Simulation summary

[r2SCAN] orthorhombic Ti3Se (Cmcm, No. 63): DOS within ~0.2 eV of EF = 0.707 states/eV per atom
[r2SCAN] trigonal Cu3Ni4Co(11-20) slab (P3m1, No. 156), 3.7 Å thick film: DOS within ~0.2 eV of EF = 0.668 states/eV per atom, spin polarization near EF = -62.42 %, maximum spin magnetic moment on a single atom = 2.101 Bohr magnetons
[r2SCAN+SOC] tetragonal Ag8Pt(001) slab (I4/mmm, No. 139), 8.0 Å thick film (remark: doubtful): DOS within ~0.2 eV of EF = 0.312 states/eV per atom
[r2SCAN+D3(BJ)-ATM] orthorhombic Zn2ZrSc(010) slab (Cmcm, No. 63), 14.0 Å thick film: DOS within ~0.2 eV of EF = 0.821 states/eV per atom
[r2SCAN] tetragonal Ni5Rh4(100) slab (I4/mmm, No. 139), 11.6 Å thick film: DOS within ~0.2 eV of EF = 1.054 states/eV per atom, spin polarization near EF = -45.06 %, maximum spin magnetic moment on a single atom = 1.204 Bohr magnetons
[PBEsol] NiAs-type niobium monosulfide(10-10) slab (P63/mmc, No. 194), 16.9 Å thick film: DOS within ~0.2 eV of EF = 0.677 states/eV per atom
[optB88-vdW] cubic HfGe(001) slab (Fm-3m, No. 225), 16.1 Å thick film: DOS within ~0.2 eV of EF = 0.193 states/eV per atom
[mBEEF] tetragonal Ag5Au4(100) slab (I4/mmm, No. 139), 8.6 Å thick film: DOS within ~0.2 eV of EF = 0.291 states/eV per atom